First-principles data

crystal & space group & case & method & remark & total magnetic moment per atom [μB/atom] & observed \\
\hline
Ba5Cr2Al3Sn & P-6m2 & - & DFT (PBE) & - & 0.00 & - \\
iridium cobalt silicide (Ir$_3$Co$_5$Si$_8$) & Cm, monoclinic & - & DFT (PBE) & - & 0.03 & - \\
iron nickel boride (FeNi$_3$B$_2$) & Fmm2, orthorhombic & +3% uniaxial strain along [010] & AM05 & not the ground state & 0.36 & - \\
intermetallic Co$_2$NiCu & I4/mmm, tetragonal & - & DFT (PBE) & - & 0.97 & - \\
intermetallic Co$_2$PtNi & Pmmm, orthorhombic & - & LDA (VWN) & - & 1.12 & - \\
half-Heusler MnCoSb & F-43m & - & r2SCAN meta-GGA & doubtful & 1.04 & saturation moment per atom 1.33 μB (C1b) \\
intermetallic Fe$_2$CoCu & I4/mmm, tetragonal & - & r2SCAN meta-GGA & - & 1.80 & - \\
chromium niobium hafnium nitride (CrNbHfN$_3$) & P3m1, trigonal & - & DFT (PBEsol) & not the ground state & 0.00 & - \\
manganese disulphide & Pa$\bar{3}$, cubic & - & AM05 & - & 0.34 & - \\
Ge1 Ni1 P2 Se6 & C2, monoclinic & - & rev-vdW-DF2 & - & 0.19 & - \\
B2 NiMn & Pm-3m & - & RPBE & - & 2.23 & - \\
intermetallic Ru$_3$CoNi$_4$ & P2/m, monoclinic & +2.25% shear strain between [001] and [010] & DFT (PBEsol) & - & 0.34 & - \\
sodium lithium manganese oxide (Na$_{13}$LiMn$_2$O$_9$) & P3, trigonal & - & r2SCAN meta-GGA & - & 0.40 & - \\
intermetallic GdScFe$_4$ & F$\bar{4}$3m, cubic & - & DFT (PBEsol) & - & 2.09 & - \\
BaMnS3 & P63/mmc & - & DFT-LDA & - & 0.58 & - \\
lanthanum cobalt arsenide (LaCoAs$_3$) & C2/m, monoclinic & - & DFT (PBEsol) & - & 0.10 & - \\